an individual Pb atom on the (111) surface of Cu was studied in r2SCAN+rVV10 (remark: this method missed its lab check on metal adatoms), where its atomic adsorption energy with respect to the isolated atom (negative means binding) equals -3.391 eV.